First-principles data

When Mg24 Sc5 [I4̄3m] is calculated with DFT-r2SCAN, the distance between nearest magnesium atoms is 2.81 Å and the shortest Sc–Mg distance is 3.13 Å.
We ran DFT-r2SCAN on Ba2NiIrGa6 [R-3m] and found that its shortest Ni–Ga distance is 2.41 Å, its shortest Ir–Ga distance is 2.47 Å and its shortest Ba–Ga distance is 3.44 Å.
We ran DFT-r2SCAN on CaYSe2 [P4/mmm] and found that its shortest Ca–Se distance is 2.91 Å and its shortest Y–Se distance is 2.91 Å.
We ran DFT-r2SCAN on In1 Mn5 Ti6 [Immm] and found that its shortest Ti–Mn distance is 2.60 Å and its shortest Ti–In distance is 2.85 Å.
When tantalum digermanide [P4/nmm] is calculated with DFT-r2SCAN, the distance between nearest germanium atoms is 2.51 Å and the shortest Ta–Ge distance is 2.73 Å.
When I1 Pm1 S1 [R3̄m] is calculated with r2SCAN+rVV10, the shortest Pm–S distance is 2.76 Å and the shortest Pm–I distance is 3.32 Å.
When Nb1 Pd1 Ta1 [P4/nmm] is calculated with DFT-r2SCAN, the shortest Ta–Pd distance is 2.71 Å and the distance between nearest niobium atoms is 2.81 Å.
We ran DFT-r2SCAN on Hf3ZrSb2As2 [P3m1] and found that its shortest Hf–As distance is 2.65 Å, its shortest Zr–As distance is 2.68 Å and its shortest Hf–Sb distance is 2.93 Å.